{"formula": "Si: the Si(001) surface with 1 As, 1 Si and 2 H added, structure ac1ea8", "xc": "PBEsol", "total energy change from the initial state [eV]": -0.07}
{"formula": "HfO2: polar orthorhombic HfO2 with 1 La and 1 Zr added, and 2 Hf and 1 O removed, in charge state −2, structure fa7e35", "xc": "r²SCAN", "total energy change from the initial state [eV]": -0.48}